Simulation summary

With PBEsol, we obtain for Mg₈Zn₂S₈TeSe (Cm, monoclinic) a ΔH_f of -1.22 eV atom⁻¹.

Calculations on a 2D sheet of GeSbTe₃ (P2₁/m, monoclinic) (1 layer) with rVV10 yield a ΔH_f of 0.02 eV atom⁻¹.

Calculations on Cu4GaTe5 (R3m) with OFR2 (remark: doubtful: it includes the strain energy of another functional's geometry) yield a ΔH_f of -0.12 eV atom⁻¹.

With HSE06, we obtain for Ba2CaB2Se6 (C2/m) a ΔH_f of -1.30 eV atom⁻¹.

With PBEsol, we obtain for MgHfPt2Sb2 (I-42d) a ΔH_f of -0.87 eV atom⁻¹.

Experiment gives ZnGeAs2 (I-42d) a formation enthalpy of -73.2 kJ/mol. With PBEsol, we obtain for ZnGeAs₂ (Ama2, orthorhombic) a ΔH_f of -0.09 eV atom⁻¹.

Calculations on RuRh₄Al₅ (P4/mmm, tetragonal) with r2SCAN+SOC (remark: doubtful: it includes the strain energy of another functional's geometry) yield a ΔH_f of -1.10 eV atom⁻¹.

Calculations on ZrMoO5 (C2/c) with WC (remark: doubtful: it includes the strain energy of another functional's geometry) yield a ΔH_f of -2.56 eV atom⁻¹.

With r2SCAN+SOC, we obtain for YScTe (P4/nmm, tetragonal) (remark: doubtful: it includes the strain energy of another functional's geometry) a ΔH_f of -1.02 eV atom⁻¹.

With r2SCAN, we obtain for Pt3PdCo2Si6 (Pmm2) a ΔH_f of -0.47 eV atom⁻¹.

With PBEsol, we obtain for Ga₆Al₂PNAs₆ (Amm2, orthorhombic) a ΔH_f of -0.35 eV atom⁻¹.

Calculations on Sc₂GeSe (R3̄m, rhombohedral) with r2SCAN yield a ΔH_f of -1.44 eV atom⁻¹.

Calculations on ScTaN₂ (P6₃/mmc, hexagonal) with r2SCAN yield a ΔH_f of -1.89 eV atom⁻¹.

Calculations on Pt₇Ag₆ (R3̄m, rhombohedral) with r2SCAN+SOC (remark: doubtful: it includes the strain energy of another functional's geometry) yield a ΔH_f of 0.00 eV atom⁻¹.

With HSE06, we obtain for Ti4RhCo (P4/mmm) (remark: doubtful: it includes the strain energy of another functional's geometry) a ΔH_f of -0.54 eV atom⁻¹.

Calculations on Mg₂CdZn₂Se₅ (R3m, rhombohedral) with PBEsol yield a ΔH_f of -0.85 eV atom⁻¹.

Calculations on CuAuO2 (P63/mmc) with PBEsol (remark: doubtful) yield a ΔH_f of -0.37 eV atom⁻¹.

Calculations on BaAl₂Se₂Te₂ (Cccm, orthorhombic) with PBEsol yield a ΔH_f of -1.06 eV atom⁻¹.

With r2SCAN, we obtain for Cs2PdH6 (Fm-3m) a ΔH_f of -0.29 eV atom⁻¹.

With HSE06, we obtain for MgHf2In3 (Cmmm) (remark: doubtful: it includes the strain energy of another functional's geometry) a ΔH_f of -0.24 eV atom⁻¹.

With PBEsol, we obtain for MnAg₃Pt₅ (Imm2, orthorhombic) a ΔH_f of -0.03 eV atom⁻¹.

With r2SCAN, we obtain for ZrTa₃Ga₂ (Fmm2, orthorhombic) a ΔH_f of -0.35 eV atom⁻¹.

Calculations on Nb₂MnFe₂Al (Cmcm, orthorhombic) with PET-OMat-S (machine-learned potential) yield a ΔH_f of -0.28 eV atom⁻¹.

In the lab, Si2Te3 (P-31c) shows a formation enthalpy of -18.3 kcal/mol (mass spectrometry of vapour). Calculations on Si2Te3 (P-31m) with SevenNet-0 (machine-learned potential) (remark: doubtful: it includes the strain energy of another functional's geometry) yield a ΔH_f of -0.01 eV atom⁻¹.

With AM05, we obtain for BaSrCa₂Te₈ (P422, tetragonal) (remark: doubtful: it includes the strain energy of another functional's geometry) a ΔH_f of -1.09 eV atom⁻¹.

With PET-OMAD-S (machine-learned potential), we obtain for Hf₅Ti₃C₂N₄ (P1, triclinic) a ΔH_f of -1.39 eV atom⁻¹.

Calculations on Pd₇BiTe₂ (I4/mmm, tetragonal) with r2SCAN yield a ΔH_f of -0.26 eV atom⁻¹.

Calculations on Zr₂PbO₂ (I4/mmm, tetragonal) with MS0 (remark: doubtful: it includes the strain energy of another functional's geometry) yield a ΔH_f of -2.26 eV atom⁻¹.

With r2SCAN, we obtain for Y₆As₅Bi (C2/m, monoclinic) a ΔH_f of -1.70 eV atom⁻¹.

Experiment gives GeO2 (hexagonal, P3121) a formation enthalpy of -132.58 kcal/mol (298 K, fluorine bomb calorimetry). With r2SCAN, we obtain for α-cristobalite GeO₂ (P4₁2₁2, tetragonal) a ΔH_f of -1.77 eV atom⁻¹.

With AM05, we obtain for BaBrI (P6̄2m, hexagonal) a ΔH_f of -2.33 eV atom⁻¹.

Calculations on Ca₅Pt₂ (C2/c, monoclinic) with AM05 (remark: doubtful: it includes the strain energy of another functional's geometry) yield a ΔH_f of -0.61 eV atom⁻¹.